First-principles data

r2SCAN predicts that A15 Mo₃Ge has a relative spread of the superconducting gap over the Fermi surface (r2SCAN, with any SOC correction) of 37 %, a defect-free London length λL calculated with r2SCAN, including the spin-orbit correction if any of 41 nm, a ξ0 (clean limit, r2SCAN + any SOC correction) of 480 nm, a λ⟨ω²⟩ (r2SCAN, with any SOC correction) of 273 meV², a logarithmic average phonon frequency ω_log in r2SCAN, including any spin-orbit correction of 22.7 meV and a thermodynamic critical field Hc at 0 K of 13 mT.